{"formula": "Σ5 (310)[001] symmetric tilt grain boundary in bcc Mo", "case": "uniaxial strain along the GB normal at 0 K with no lateral strain, 26-site bicrystal supercell, shortest dimension 3.2 Å, 13 Å between GBs, E_cut = 450 eV, zero strain at the clean bicrystal length, positive in tension", "xc": "r2SCAN meta-GGA", "normal stress (at 14.25% strain) [GPa]": 34.6}
{"formula": "Σ5 (310)[001] symmetric tilt grain boundary in fcc Cu", "case": "uniaxial strain along the GB normal at 0 K with no lateral strain, 40-site bicrystal supercell, shortest dimension 3.6 Å, 12 Å between GBs, E_cut = 450 eV, zero strain at the clean bicrystal length, positive in tension", "xc": "RPBE", "remark": "not fully relaxed", "normal stress (at 16.5% strain) [GPa]": 8.4, "normal stress (at 18% strain) [GPa]": 8.3}